DFT (r2SCAN) gives cubic Na15Ge4 (I-43d) a bulk modulus of 18 GPa.
DFT (r2SCAN) predicts that orthorhombic InAl2P3 (Imm2) has a bulk modulus of 83 GPa.
r²SCAN+D4 predicts that ikunolite (Bi4S3) has a bulk modulus of 32 GPa.
DFT (r2SCAN) gives hexagonal Ti6SiC4 (P63/mmc) a bulk modulus of 180 GPa.